Cd₆S₅Se (No. 156) by AM05 => theoretical smallest valence-to-conduction band gap at the same k-point 0.698 eV
ordered In₀.₁₂₅Ga₀.₈₇₅Se₀.₈₇₅S₀.₁₂₅ (No. 156), +2% uniaxial strain along [11-20], other dimensions held by PBE0@PBE => theoretical smallest valence-to-conduction band gap at the same k-point 1.897 eV
AlBP2 (P-4m2) by PBE => theoretical smallest valence-to-conduction band gap at the same k-point 0.769 eV
zinc tantalate (ZnTa₂O₆) (No. 12) by PBEsol => theoretical smallest valence-to-conduction band gap at the same k-point 3.892 eV [measured: ZnTa2O6 (Pbcn): band gap 4.36 eV]